DFT results

Task: estimate the r2SCAN result for Cs₂Cd₂SnTe₄ (space group C2/m).
Answer: d_min(Te–first shell) 2.769 Å and d_max from Te to its first coordination shell 3.331 Å

Task: estimate the r2SCAN+D3(BJ) result for ordered HfS₁.₂₅Te₀.₇₅ (space group Pm).
Answer: d_min(Te–first shell) 2.872 Å and d_max from Te to its first coordination shell 2.893 Å

Task: estimate the r2SCAN+D3(BJ) result for InAlSe₂Te (space group Cm).
Answer: d_min(Te–first shell) 2.804 Å and d_max from Te to its first coordination shell 2.866 Å

Task: estimate the r2SCAN result for CuAlSTe (space group Cc).
Answer: d_min(Te–first shell) 2.587 Å and d_max from Te to its first coordination shell 2.616 Å

Task: estimate the PBEsol result for ordered GeS₀.₅Te₀.₅ (space group Cm).
Answer: d_min(Te–first shell) 2.797 Å

Q: What does r2SCAN+D3(BJ) give for TiPt₂Se₅Te (space group Cm)?
A: The d_min(Te–first shell) is 2.631 Å and the d_max from Te to its first coordination shell is 2.893 Å.

Task: estimate the HSE06+D3 result for monoclinic arsenic telluride.
Answer: d_min(Te–first shell) 2.624 Å and d_max from Te to its first coordination shell 3.277 Å

Task: estimate the PBEsol result for CoTe5 (space group P2/m).
Answer: d_min(Te–first shell) 2.522 Å and d_max from Te to its first coordination shell 3.241 Å

Q: What does r2SCAN give for BeZn₄Se₂Te₃ (space group Cm)?
A: The d_min(Te–first shell) is 2.466 Å and the d_max from Te to its first coordination shell is 2.645 Å.

Q: What does HSE06 give for Cd3ZnSe3Te (space group Cm)?
A: The d_min(Te–first shell) is 2.650 Å and the d_max from Te to its first coordination shell is 2.807 Å.

Task: estimate the HSE06 result for CdZn₂SeTe₂ (space group P2).
Answer: d_min(Te–first shell) 2.664 Å and d_max from Te to its first coordination shell 2.845 Å

Task: estimate the r2SCAN result for SnGe5S2Te4 (space group Cm).
Answer: d_min(Te–first shell) 2.764 Å and d_max from Te to its first coordination shell 3.425 Å

Q: What does r2SCAN+D3(BJ) give for HfTiSe2Te2 (space group Pm)?
A: The d_min(Te–first shell) is 2.794 Å and the d_max from Te to its first coordination shell is 2.876 Å.

Q: What does r2SCAN give for Au₂HgSiS₃Te (space group Cm)?
A: The d_min(Te–first shell) is 2.555 Å and the d_max from Te to its first coordination shell is 2.973 Å.

Task: estimate the HSE06 result for Zn₄SSeTe₂ (space group Cm).
Answer: d_min(Te–first shell) 2.590 Å and d_max from Te to its first coordination shell 2.663 Å

Q: What does r2SCAN+D3(BJ) give for BiSbSTe₂ (space group Cm)?
A: The d_min(Te–first shell) is 2.920 Å and the d_max from Te to its first coordination shell is 3.183 Å.